* AlN(10-10), with one F on each top Al and one H on each top N, after replacing 3.2 N per nm² by 3 F each, in-plane supercell area: 0.93 nm2: HSE06//r2SCAN+rVV10 (remark: a rebuilt layer, which a real surface needn't reach) VBM of the upper half of the slab vs. vacuum -9.66 eV, E_LUMO − E_vac for the upper half of the slab -4.42 eV
* bixbyite-type In₂O₃(111) with 6.8 HCl per nm² adsorbed on the clean surface, in-plane supercell area: 1.78 nm2: HSE06//r2SCAN+rVV10 (remark: a rebuilt layer, which a real surface needn't reach) VBM of the upper half of the slab vs. vacuum -8.76 eV, E_LUMO − E_vac for the upper half of the slab -4.78 eV
* rearranged fluorine-terminated β-Ga₂O₃(010) slab (terminal and bridging F) after HF adsorption at 0.7 molecules nm⁻², in-plane supercell area: 1.37 nm2: HSE06//r2SCAN+rVV10 (remark: a rebuilt layer, which a real surface needn't reach) VBM of the upper half of the slab vs. vacuum -10.41 eV, E_LUMO − E_vac for the upper half of the slab -5.73 eV
* 4.0 nm⁻² HF adsorbed on β-Si₃N₄(0001) with 6.0 nm⁻² NH₂ and 6.0 nm⁻² NH, in-plane supercell area: 1.50 nm2: HSE06//r2SCAN+rVV10 VBM of the upper half of the slab vs. vacuum -5.62 eV, E_LUMO − E_vac for the upper half of the slab -0.69 eV
* rearranged m-HfO₂(001) slab with HF adsorbed on the bare surface at an areal density of 11.4 nm⁻², in-plane supercell area: 1.05 nm2: HSE06//r2SCAN+rVV10 (remark: a rebuilt layer, which a real surface needn't reach) VBM of the upper half of the slab vs. vacuum -7.98 eV, E_LUMO − E_vac for the upper half of the slab -1.85 eV
* HF-modified GaN(0001) (5.7 HF adsorbed per nm², top Ga initially 75% OH-capped and 25% H₂O-capped), in-plane supercell area: 1.05 nm2: HSE06//r2SCAN+rVV10 (remark: a rebuilt layer, which a real surface needn't reach; the polar slab has an unscreened field; the starting surface has a lower form) VBM of the upper half of the slab vs. vacuum -7.69 eV, E_LUMO − E_vac for the upper half of the slab -3.39 eV
* initially bare Si0.5Ge0.5(100), with buckled dimers (p(2×2)), after adsorbing 8.2 Br per nm², in-plane supercell area: 1.23 nm2: HSE06//r2SCAN+rVV10 (remark: a rebuilt layer, which a real surface needn't reach; one random arrangement of the alloy; r2SCAN+rVV10 missed its lab check on level shifts) VBM of the upper half of the slab vs. vacuum -6.02 eV, E_LUMO − E_vac for the upper half of the slab -4.72 eV
* hydroxylated monoclinic ZrO₂(1̄11) with a bridging OH coverage of 4.5 per nm², in-plane supercell area: 1.33 nm2: HSE06//r2SCAN+rVV10 VBM of the upper half of the slab vs. vacuum -7.20 eV, E_LUMO − E_vac for the upper half of the slab -1.72 eV
* 4H-SiC(0001), with one H on each top Si atom, after adsorbing 8.1 H per nm², 0.98 nm² cell: r2SCAN+rVV10 (remark: a rebuilt layer, which a real surface needn't reach; on the hexagonally stacked one of this polytype's two terraces; this method missed its lab check on level shifts) VBM of the upper half of the slab vs. vacuum -6.04 eV, E_LUMO − E_vac for the upper half of the slab -2.91 eV
* Si(100)-(2×1), with one H on each dimer atom, after replacing 6.8 H per nm² by I, 1.18 nm² cell: r2SCAN+rVV10 (remark: this method missed its lab check on level shifts) VBM of the upper half of the slab vs. vacuum -5.51 eV, E_LUMO − E_vac for the upper half of the slab -4.34 eV
* OH-covered am-Al₂O₃ in a rearranged geometry, with 0.9 × 10¹⁴ OH/cm² replaced by Cl, in-plane supercell area: 1.11 nm2: r2SCAN+rVV10 (remark: one patch of a glass that a learned potential made) VBM of the upper half of the slab vs. vacuum -6.19 eV, E_LUMO − E_vac for the upper half of the slab -1.94 eV
* initially bare wurtzite ZnO(10-10), after adsorbing 4.5 HBr per nm², 1.34 nm² cell: HSE06//r2SCAN+rVV10 VBM of the upper half of the slab vs. vacuum -8.19 eV, E_LUMO − E_vac for the upper half of the slab -5.26 eV
* hydroxylated rutile SnO2(110), with 4.7 terminal OH and 4.7 bridging OH per nm², after replacing 7.0 OH per nm² by Cl, 1.29 nm² cell: r2SCAN+rVV10 (remark: sensitive to the slab's thickness) VBM of the upper half of the slab vs. vacuum -7.03 eV, E_LUMO − E_vac for the upper half of the slab -6.26 eV
* rearranged configuration of F-bearing a-SiO₂ after HF adsorption at 2.8 molecules/nm², in-plane supercell area: 1.45 nm2: HSE06//r2SCAN+rVV10 (remark: a rebuilt layer, which a real surface needn't reach; one patch of a glass that a learned potential made) VBM of the upper half of the slab vs. vacuum -9.33 eV, E_LUMO − E_vac for the upper half of the slab -1.78 eV
* initially bare rutile TiO2(110), after replacing 3.5 O per nm² by 2 Br each, 1.15 nm² cell: r2SCAN+rVV10 (remark: sensitive to the slab's thickness) VBM of the upper half of the slab vs. vacuum -7.33 eV, E_LUMO − E_vac for the upper half of the slab -5.88 eV
* Cl adsorbed on clean InP(110), coverage 10.9 nm⁻², in-plane supercell area: 1.47 nm2: r2SCAN+rVV10 (remark: a rebuilt layer, which a real surface needn't reach; this method missed its lab check on level shifts) VBM of the upper half of the slab vs. vacuum -6.35 eV, E_LUMO − E_vac for the upper half of the slab -4.59 eV
* hydroxylated bixbyite Y₂O₃(111) (3.1 bridging OH/nm²) after adsorption of 1.0 HF/nm², in-plane supercell area: 1.94 nm2: HSE06//r2SCAN+rVV10 VBM of the upper half of the slab vs. vacuum -5.88 eV, E_LUMO − E_vac for the upper half of the slab -1.06 eV
* adsorbate-free NiO(100), in-plane supercell area: 1.38 nm2: HSE06//r2SCAN+rVV10 VBM of the upper half of the slab vs. vacuum -5.60 eV, E_LUMO − E_vac for the upper half of the slab -2.01 eV
* unpassivated Ge(100) surface, p(2×2) reconstruction with buckled dimers, in-plane supercell area: 1.28 nm2: r2SCAN+rVV10 VBM of the upper half of the slab vs. vacuum -4.97 eV, E_LUMO − E_vac for the upper half of the slab -4.65 eV